crystal, system, method, remark, "adsorption energy for molecular (undissociated) adsorption, negative if favorable [eV]"
bare (110) face of tungsten, "1,3-dimethylimidazol-2-ylidene adsorbed, simulation cell cross-section 1.13 nm²", rev-vdW-DF2//r2SCAN+rVV10, this method missed its lab check on desorption, -3.63